Al4PtRh3 (110) (space group P4/mmm, tetragonal) (d_slab = 10.4 Å) was studied in optB88-vdW, where its work function equals 5.1 eV.
Within PBEsol, the (100) surface of LuCo2Ge2 (space group I4/mmm) (3.9 Å film) is found to have a work function of 4.4 eV.
Within HSE06, In3La3Pt2 (10-10) (space group P-62m, hexagonal) (d_slab = 13.5 Å) is found to have a work function of 2.8 eV.
The (11-20) surface of Hf2S (space group P-3m1) (8.5 Å film) was studied in HSE06, where its work function equals 3.2 eV.